Computed values

compound & space group & case & method & result \\
\hline
O16 Pt4 S3 Se1 & Imm2 & - & r²SCAN & electron effective mass 0.65 mₑ \\
Mg1 Tl1 Y1 & P6̄2m & (101̄0) face, 12.9 Å thick film & vdW-DF-C09 & WF 2.92 eV \\